Computed values

| formula | space group | system | method | remark | result |
|---|---|---|---|---|---|
| amorphous In-Ga-Zn oxide (In:Ga:Zn = 1:3:6) | - | O atom (neighbours Zn at 1.87 Å (which has 4 O), In at 2.05 Å (5 O), In at 2.07 Å (6 O); 2.4 Å from the defect) at interstitial H (charge -1; as H on metal; nearest metals Ga at 1.6 Å, Zn at 2.1 Å, In at 2.7 Å, Zn at 3.2 Å and Ga at 3.3 Å) | DFT-r2SCAN | not checked against measurements; a learned potential made the glass; usually not the lowest form at this charge; includes a lasting rearrangement of the glass; without the cell's charged background, about 0.2 eV higher per unit of positive charge; with the core hole its sign may differ | initial-state contribution to the O 1s binding energy shift from the average over O atoms in the defect-free film -0.70 eV; initial-state oxygen 1s core-electron binding energy minus that of the same atom without the defect -0.92 eV |
| amorphous In-Ga-Zn oxide (In:Ga:Zn = 1:1:4) | - | O atom (bonded to 1 In, 1 Ga and 1 Zn; 2.76 Å from the defect) at interstitial H (charge -1; as a hydroxyl; nearest metals In at 2.4 Å, Zn at 2.5 Å, In at 2.6 Å, Zn at 2.6 Å and Ga at 3.5 Å) | HSE06 on r2SCAN geometries | such values missed their lab check; a learned potential made the glass; it may ionize in a larger cell; metals trap two of the electrons, and in HSE06 such forms are almost never as stable as charge +1 | ¹⁷O quadrupolar coupling constant C_Q 5.77 MHz |
| hydroxylated α-Al2O3(0001) surface with 15.3 bridging OH groups per nm² | - | band of the rock of CH3 bonded to N (mixed with the antisymmetric deformation of CH3 bonded to N; the highest in wavenumber of 3 such; one mode per cell) at the reacting site after the step O-H* + SiMe2(NMe2)2 → O-SiMe2(NMe2)* + HNMe2, cell area 1.4 nm² | r2SCAN+rVV10 | such values missed their lab check in r2SCAN+rVV10; the product may have lower forms | ν̃_harm 1293 1/cm; harmonic frequency with H replaced by D 1196 1/cm |
| the gas-phase reaction Al(nPr)3 → AlH(nPr)2 + propene | - | - | CCSD(T)//PBE0-D3(BJ) | the same calculation in ωB97M-V missed its lab check | one-step enthalpic barrier at 298 K 119.5 kJ mol⁻¹ |
| orthorhombic HfMoSi | #62 | relaxed using the r2SCAN functional, b the shortest axis and c the longest | r2SCAN + SOC | - | Fermi velocity averaged over the Fermi surface 3.97 ×10⁵ m/s |
| single Sn atom on freestanding GaS monolayer with one S vacancy in the top S layer | - | - | RPBE on r2SCAN+rVV10 geometries | not checked against measurements; from below, a trap on the path costs more to leave; assumes that the spin changes freely | penetration barrier from above, relative to the landing site 2.51 eV; energy barrier for penetration through the sheet from below, measured from the landing site 1.51 eV |
| electron-induced dipolar dissociation of gaseous YBr2(NH2) into Br⁻ and YBr(NH2)⁺ | - | - | r2SCAN-D4//ωB97X-D3(BJ) | not checked against measurements | thermochemical threshold E_th(0 K) 7.40 eV |
| gas-phase dissociation AlMe(vinyl)⁺ → AlMe + C2H3⁺ | - | - | ωB97M-V//ωB97X-D3(BJ) | not checked against measurements | ΔE of dissociation at 0 K 4.52 eV |